Formula  System  Method  Remark  Result
Si₀.₅Ge₀.₅(100)(2×1) at 1 ML Cl coverage (one Cl on each dimer atom)  reaction B2H6 → B2H5* + H*, 1.22 nm² surface unit cell  r2SCAN+rVV10  one random arrangement of the alloy  B-Si distance at the transition state (a bond that the reaction forms) 2.27 Å; H-Ge distance at the transition state (a bond that the reaction forms) 2.12 Å; B-H distance at the transition state (a bond that the reaction breaks) 1.38 Å; lower bound on the transition state's imaginary frequency 572 cm-1
clean Si(001)-(2×1) with one subsurface C atom just below the reaction site  reaction BH3(g) → BH2* + H* (dissociative adsorption) at the two atoms of one dimer (bare Si and bare Si), surface cell area 2.36 nm²  r2SCAN+rVV10  -  B-Si distance at the transition state (a bond that the reaction forms) 1.99 Å; H-Si distance at the transition state (a bond that the reaction forms) 1.53 Å; B-H distance at the transition state (a bond that the reaction breaks) 1.83 Å; lower bound on the transition state's imaginary frequency 331 cm-1